Within DFT (LDA), the point defect Te(At) (site 1 of 4) in At₃Cd (C2, No. 5) (1 in 24) (remark: doubtful: it includes the strain energy of another functional's geometry) is found to have an energy of substitution of 1.33 eV.
Within DFT-r2SCAN, C₂HfN₃Ti₄ (110) (I4mm, No. 107) (8.6 Å film) is found to have a work function Φ of 3.03 eV.
The point defect I(Se) (site 6 of 7) in Hf₃Se₇Te₃Zr₂ (P3m1, No. 156) (1 in 21) was studied in rVV10, where its DOS near EF (about ±0.4 eV) equals 0.277 states/eV per atom.
AuCu₂Mg₃Y₃ (10-10) (P-62m, No. 189) (12.8 Å film) was studied in HSE12, where its DOS near EF (about ±0.2 eV) equals 0.647 states/eV per atom.
A neutral Ga vacancy (site 5 of 5) in InGa5N5Sb (P3m1) (36-atom cell) was studied in DFT-HSE06, where its DOS near EF (about ±0.4 eV) equals 0.128 states/eV per atom.
AuMgP (11-20) (P3m1, No. 156) (10.3 Å film) was studied in DFT-HSE06, where its calculated min. direct gap equals 0.543 eV.
Within DD-r2SCANH, the point defect Ni(Cr) (site 1 of 2) in CaCrF₅ (C2/m, No. 12) (1 in 4) is found to have a calculated E_gap (HOMO-LUMO) of 4.747 eV, a total spin magnetic moment of the cell of 0.000 μ_B and a highest spin moment of any atom of 2.885 μ_B.
Within DFT-HSE06, a neutral Ir-on-Sn antisite (4-fold site) in CaIr2Sn2 (P4/nmm) (30-atom cell) is found to have a DOS near EF (about ±0.4 eV) of 0.383 states/eV per atom.
Within DFT-HSE06, the point defect Ag(Bi) in BiGaPt₅ (P4/mmm, No. 123) (1 in 4) is found to have an energy of substitution of 1.61 eV.
Within r2SCAN+SOC, BiZr₈ (I4/mmm, No. 139) (remark: doubtful: it includes the strain energy of another functional's geometry) is found to have a formation energy from the elements of -0.10 eV/atom.
The (110) surface of Ca5Pd4Ag (P4/mmm) (9.9 Å film) was studied in HSE12s, where its work function Φ equals 2.94 eV.
Within DD-RSH-CAM, the point defect v(Os)⁰ in Ga₂Os (Fddd, No. 70) (36-atom cell) is found to have a calculated E_gap (HOMO-LUMO) of 0.108 eV.
Within DFT-HSE06, the point defect Cd(Al) (12-fold site) in Al₆Ir₅ (C2/m, No. 12) (1 in 18) is found to have a DOS near EF (about ±0.4 eV) of 0.196 states/eV per atom.
A neutral C vacancy (site 3 of 3) in HfTi3Mo4C8 (P2/m) (32-atom cell) was studied in DFT-PBEsol, where its DOS near EF (about ±0.4 eV) equals 0.341 states/eV per atom.
Within DFT-HSE06, Ge₂Ni₄Sc₃Si₂ (Immm, No. 71) (remark: doubtful: it includes the strain energy of another functional's geometry) is found to have a formation energy from the elements of -0.88 eV/atom.
The point defect Oᵢ⁰ in ordered Cd₀.₇₅Zn₀.₂₅S (Amm2, No. 38) (32-atom cell) was studied in DFT-r2SCAN, where its largest host-atom relaxation distance equals 0.549 angstrom.